hexagonal Nb5Al3C in P6_3/mcm
functional: PBEsol
density of states within about 0.4 eV of the Fermi level: 0.543 states/eV per atom

LiCu2TaSeS3 in Imm2
functional: MACE-MPA-0 (machine-learned potential)
shear modulus (Hill average): 13.39 GPa
Young's modulus (Hill average): 33.69 GPa
highest zone-centre vibration of the computed cell: 413.8 cm⁻¹
energy relative to the Cm order: 1.713 meV/atom
Poisson's ratio (Hill average): 0.258
longitudinal speed of sound in a polycrystal: 3.133 km/s

HfSn2S2Se4 in Cm, +2.4% uniaxial strain along [010], other dimensions held
functional: r2SCAN+D3(BJ)
energy relative to the unstrained cell: 5.185 meV/atom
uniaxial stress, positive in tension: 2.744 GPa

double perovskite cesium sodium indium chloride
functional: HSE06
mean electron effective mass: 0.44 electron masses

monoclinic Pd2AlGe in P2_1/c
functional: PBEsol
lowest optical phonon at the zone centre (negative if imaginary): 73.39 cm⁻¹

orthorhombic Fe4PtPdNi2 in Cmmm, pressurized to 5 GPa
functional: PBEsol
density of states within about 0.2 eV of the Fermi level: 0.602 states/eV per atom
spin polarisation near the Fermi level: -42.21 %
largest spin moment on one atom: 2.668 μB
orbital moment of the most magnetic element: 0.049 μB

Ni3Sn-type Ni3In
functional: r2SCAN
net magnetic moment: 0.22 μB per atom

trigonal Cu6Hf2TiAs6 in P-31m
functional: SOGGA11
remark: doubtful: it includes the strain energy of another functional's geometry
formation energy: -0.57 eV per atom

C30H12O4 in P-1, at 6 GPa
functional: HSE06+D3
remark: doubtful
mean electron effective mass: 1.92 electron masses

orthorhombic tungsten diarsenide (WAs2) in Cmc2_1
functional: WC
remark: doubtful: it includes the strain energy of another functional's geometry
energy relative to the C2/m structure: 62.32 meV/atom

tetragonal CoPd4Sn5 in P4/mmm
functional: MACE-MPA-0 (machine-learned potential)
volume: 18.5 Å³ per atom

trigonal Ta3MoN2 in P3m1
functional: r2SCAN
volume: 13.1 Å³ per atom

orthorhombic Ga4AlInN6 in Cmmm, uniaxially strained by +1.6% along [001], zero transverse strain
functional: PBEsol
remark: without LO-TO splitting
highest zone-center phonon frequency: 663 cm⁻¹

V2MoGe2 in P4/mbm, +1% biaxial strain in the (110) plane
functional: r2SCAN+SOC
density of states within about 0.2 eV of the Fermi level: 0.809 states/eV per atom

SiTe in Cmc21, started as Cmc21
functional: BEEF-vdW
volume: 30.4 Å³ per atom

trigonal Ga2Al2PAs3 in P3m1
functional: HSE06
computed band gap: 1.85 eV

WO2 in I41/amd
functional: HSE06+D3(BJ)
computed band gap: 0.00 eV

hexagonal HfNbGe2 in P-6m2, pressurized to 5 GPa
functional: PBEsol+SOC
density of states within about 0.2 eV of the Fermi level: 0.519 states/eV per atom

orthorhombic Au2GeSe3 in Cmc2_1
functional: rev-vdW-DF2
mean electron effective mass: 0.30 electron masses

Ag2CuIn2 in I4/mmm
functional: vdW-DF3-opt1
formation energy: 0.07 eV per atom

Bi2TeI in R-3m
functional: SevenNet-l3i5+D3(BJ) (machine-learned potential)
formation energy: -0.36 eV per atom

cubic NbCoNiAl in F-43m
functional: revTPSS
remark: doubtful: the cell isn't fully relaxed
elastic constant C12: 189.7 GPa
elastic constant C44: 112.1 GPa
largest spin moment on one atom: 0.899 μB
Poisson's ratio (Hill average): 0.382
longitudinal speed of sound in a polycrystal: 5.923 km/s
transverse speed of sound in a polycrystal: 2.590 km/s

rhombohedral TiCr4Mo2 in R-3m
functional: MACE-MPA-0 (machine-learned potential)
lowest optical phonon at the zone centre (negative if imaginary): 155.7 cm⁻¹

orthorhombic IrAlO4 in Cmmm
functional: HSE06
density of states within about 0.4 eV of the Fermi level: 0.286 states/eV per atom